First-principles data

[LDA] HgB2C8N8 (space group P-3m1), external pressure of 1.5 GPa: calculated E_g (direct) = 4.451 eV
[HSE06+D3(BJ)] CN6O (space group Pnma), (001) in-plane biaxial strain of +1.5%: calculated E_g (direct) = 4.910 eV
[GW (G₀W₀@r2SCAN)] Cd5OTe4 (space group I-4m2), uniaxial strain ε = -1.2% along [001]: calculated E_g (direct) = 1.341 eV
[PBEsol] MoWO6 (space group P4mm), -2% biaxial strain in the (001) plane (remark: doubtful: the gap is so narrow that the bands may be crossed or inverted): calculated E_g (direct) = 0.123 eV
[HSE06@PBE] BaSe2Mo2O11 (space group Cmc21): calculated E_g (direct) = 4.311 eV
[PBEsol] Cs4K2SbP (space group P-6m2), uniaxial strain ε = +2% along [0001]: calculated E_g (direct) = 0.388 eV
[HSE06] CdIn4P4S (space group R3m), +2% (0001) biaxial strain, out-of-plane dimension fixed: calculated E_g (direct) = 1.160 eV, E(ε) − E(0) = 9.965 meV atom⁻¹, mean biaxial stress (tension positive) = 3.026 GPa
[r2SCAN] Zn4SSe2Te (space group Pmm2), external pressure of 2 GPa: calculated E_g (direct) = 1.696 eV
[PBEsol] barium metasilicate (space group P212121), (100) in-plane biaxial strain of -2.4%: calculated E_g (direct) = 4.965 eV
[HSE06] YSc2Al2N5 (space group C2/m), +1% (001) biaxial strain, out-of-plane dimension fixed: calculated E_g (direct) = 2.260 eV
[HSE06] Na2AlGaTe4 (space group Pc), same cell size and shape as Cu2AlGaTe4: calculated E_g (direct) = 2.225 eV
[WC] hexagonal SrNiO3 (space group P63/mmc): calculated E_g (direct) = 1.313 eV